Simulation summary

Within r²SCAN+SOC, a neutral B interstitial in Sc5Ir6Sn in C2/m (24-atom cell) is found to have a density of states within about 0.4 eV of the Fermi level of 0.333 states/eV per atom.
A-site-ordered perovskite SrFe4Cu3O12 was studied in r²SCAN+rVV10 (remark: doubtful), where its density of states within about 0.4 eV of the Fermi level equals 0.239 states/eV per atom, its spin polarisation near the Fermi level equals 13.43 % and its largest spin moment on one atom equals 3.270 μB.